Calculated properties

[r²SCAN] MnP-type palladium monogermanide [Pnma, no. 62], dilute Ni solute (remark: it replaces Pd; with a chemical potential of -0.84 eV for the replaced atom): heat of solution from its element = -0.33 eV
[r²SCAN] ScNiSn [P-62m, no. 189], dilute In solute (remark: it replaces Sn; with a chemical potential of -0.47 eV for the replaced atom): heat of solution from its element = -0.25 eV
[r²SCAN] distrontium rhodate [I4_1/acd, no. 142], dilute Fe solute (remark: it replaces Rh; with a chemical potential of -1.2 eV for the replaced atom): heat of solution from its element = -3.14 eV
[r²SCAN] ScPd2Ga [Fm-3m], dilute Co solute (remark: it replaces Pd; with a chemical potential of -0.85 eV for the replaced atom): heat of solution from its element = 0.24 eV
[r²SCAN] Y5Pd2In4 [Pbam, no. 55], dilute Mn solute (remark: it replaces In; with a chemical potential of -1.03 eV for the replaced atom): heat of solution from its element = 0.29 eV
[r²SCAN] hafnium digermanide [Cmcm, no. 63], dilute Ru solute (remark: it replaces Ge; with a chemical potential of -0.06 eV for the replaced atom): heat of solution from its element = 0.22 eV
[r²SCAN] LaB2C2 [P4/mbm, no. 127], dilute Sb solute (remark: it replaces La; with a chemical potential of -1.74 eV for the replaced atom): heat of solution from its element = 3.93 eV
[r²SCAN] orthorhombic platinum silicide [Pnma, no. 62], dilute Ag solute (remark: it replaces Si; with a chemical potential of -0.44 eV for the replaced atom): heat of solution from its element = 0.08 eV
[r²SCAN] Ti3SiN [Cmcm, no. 63], dilute Co solute (remark: it replaces Si; with a chemical potential of -2.0 eV for the replaced atom): heat of solution from its element = -0.09 eV
[r2SCAN+rVV10] Nb3Te4 [P63/m], dilute Al solute (remark: it replaces Nb; with a chemical potential of -0.65 eV for the replaced atom): heat of solution from its element = 0.85 eV
[r²SCAN] Al8C3N4 [R-3m, no. 166], dilute Te solute (remark: it replaces N; with a chemical potential of -3.26 eV for the replaced atom): heat of solution from its element = 2.13 eV
[r²SCAN] Ni4GeSi3 [P21/m], dilute Se solute (remark: it replaces Ge; with a chemical potential of 0.0 eV for the replaced atom): heat of solution from its element = 0.89 eV
[r²SCAN] In [I4/mmm], dilute Ir solute (remark: it replaces In): heat of solution from its element = 0.80 eV, heat of solution at saturation = 1.97 eV, change of volume = -25.3 Å³ per solute atom
[r²SCAN] platinum, dilute Si solute (remark: it replaces Pt): heat of solution from its element = -1.36 eV, heat of solution at saturation = 1.05 eV, change of volume = -2.8 Å³ per solute atom, strongest binding with a neighbouring vacancy = 0.28 eV
[r²SCAN] YAg2Si2 [I4/mmm, no. 139], dilute As solute (remark: it replaces Si; with a chemical potential of -0.17 eV for the replaced atom): heat of solution from its element = -0.22 eV
[r²SCAN] Hf [P6/mmm], dilute Ba solute (remark: it replaces Hf): heat of solution from its element = 2.98 eV, change of volume = 11.1 Å³ per solute atom
[r²SCAN] Ti3W [Fm-3m, no. 225], dilute Zr solute (remark: it replaces W; with a chemical potential of -0.11 eV for the replaced atom): heat of solution from its element = 0.24 eV
[r²SCAN] β1-Cu3Al, dilute Ag solute (remark: it replaces Cu; with a chemical potential of -0.06 eV for the replaced atom): heat of solution from its element = 0.56 eV
[r²SCAN] Ti2GeSi3 [Pmmn, no. 59], dilute S solute (remark: it replaces Ge; with a chemical potential of 0.0 eV for the replaced atom): heat of solution from its element = 0.45 eV
[r²SCAN] Pt7Cu [Fm-3m, no. 225], dilute Si solute (remark: it replaces Pt; with a chemical potential of -0.02 eV for the replaced atom): heat of solution from its element = -1.22 eV
[r²SCAN] La5Ru3Al2 [I2_13, no. 199], dilute Hf solute (remark: it replaces La; with a chemical potential of -0.31 eV for the replaced atom): heat of solution from its element = 0.04 eV
[r²SCAN] Ti5MoN6 [C2/m, no. 12], dilute Ta solute (remark: it replaces Mo; with a chemical potential of 0.0 eV for the replaced atom): heat of solution from its element = -1.61 eV
[r²SCAN] 3R-CaSi2 [R-3m], dilute As solute (remark: it replaces Si; with a chemical potential of -0.07 eV for the replaced atom): heat of solution from its element = -0.25 eV
[r²SCAN] niobium monosulfide [P-6m2, no. 187], dilute Cu solute (remark: it replaces S; with a chemical potential of -2.21 eV for the replaced atom): heat of solution from its element = -0.42 eV
[r²SCAN] V2AlC MAX phase [P63/mmc], dilute O solute on C's site (remark: with a chemical potential of -1.49 eV for the replaced atom): heat of solution from its element = -3.54 eV
[r²SCAN] MnCu7 [Fm-3m, no. 225], dilute Zn solute (remark: it replaces Mn; with a chemical potential of -0.18 eV for the replaced atom): heat of solution from its element = -0.60 eV
[r²SCAN] Mo2RuB2 [Pnnm, no. 58], dilute O_B (remark: with a chemical potential of -0.77 eV for the replaced atom): heat of solution from its element = -0.03 eV
[r²SCAN] fluorite-type PtSn2, dilute Al solute (remark: it replaces Sn; with a chemical potential of -0.07 eV for the replaced atom): heat of solution from its element = -0.85 eV
[r²SCAN] AlB2-type yttrium diboride, dilute Al solute (remark: it replaces B; with a chemical potential of -0.94 eV for the replaced atom): heat of solution from its element = 0.81 eV
[r²SCAN] YCuAl [P-62m, no. 189], dilute Ru solute (remark: it replaces Cu; with a chemical potential of -0.52 eV for the replaced atom): heat of solution from its element = -0.84 eV
[r²SCAN] ZrNi2Zn20 [Fd-3m], dilute Nb solute (remark: it replaces Zr; with a chemical potential of -2.37 eV for the replaced atom): heat of solution from its element = -1.30 eV
[r²SCAN] tetragonal dimolybdenum nitride, dilute Ti_Mo (remark: with a chemical potential of 0.0 eV for the replaced atom): heat of solution from its element = -2.18 eV